DFT results

Calculations on WN in P6_3mc, hexagonal with DFT (LDA) yield a calculated band gap of 0.00 eV. Calculations on a neutral In_Sb center in GaInPSb in P3m1, trigonal (cell size N_atoms = 36) with DFT-PBE yield a mean outward shift of the defect site's first shell of neighbours of -0.042 Å and a largest shift of a host atom of 0.242 Å. Calculations on the (10-10) facet of Mg6S3Te2Se in P31m, trigonal (12.8 Å thick) with HSE06@PBE yield a calculated band gap of 3.33 eV. With DFT (LDA), we obtain for the (100) facet of tetragonal rutile SnO2 (9.5 Å thick) an ionization energy of 8.37 eV. In experiments on SnO2 (P42/mnm), the ionisation energy is 8.6 eV. With DFT (LDA), we obtain for a neutral V_O center (3-fold site) in a sheet of MgH4ZnO4 (cell size N_atoms = 20) (remark: doubtful) an electron affinity of 1.28 eV. With DFT (LDA), we obtain for TaNbO4 in Cm, monoclinic (remark: doubtful: it includes the strain energy of another functional's geometry) a formation energy of -2.60 eV per atom. Calculations on a Ta_Re center in MoReO6 in P4/nmm, tetragonal (substitution level 1/4) with PET-OMAD-S (machine-learned potential) (remark: doubtful) yield a substitution energy of -3.09 eV. Calculations on InAlCoMn in Imma, orthorhombic with revPBE yield a density of states within about 0.4 eV of the Fermi level of 0.871 states/eV per atom, a spin polarisation near the Fermi level of -38.38 % and a largest spin moment on one atom of 2.547 μB. Calculations on the (001) facet of Cr2WSi6 in C222, orthorhombic (6.4 Å thick) with DFT-PBEsol (remark: doubtful) yield a mean distance to the nearest neighbour of 2.457 Å, a distance between the film's outermost nuclei of 4.473 Å and a shortest distance between two atoms of 2.346 Å. With PBE+D3(BJ), we obtain for a sheet of PbCdTe2 in R3m (3 layers) a mean distance to the nearest neighbour of 2.887 Å, a height between the outermost atoms of 22.11 Å and a mean spacing of the layers of 8.370 Å. Calculations on the (100) facet of ZrGeO4 in I-4m2, tetragonal (7.6 Å thick) with hybrid DFT (HSE06) yield a calculated band gap of 4.47 eV. Calculations on a Si_Sb center in paraelectric SbSI in Pnma, orthorhombic (substitution level 1/8) with DFT (LDA) (remark: doubtful: it includes the strain energy of another functional's geometry) yield a substitution energy of 0.82 eV.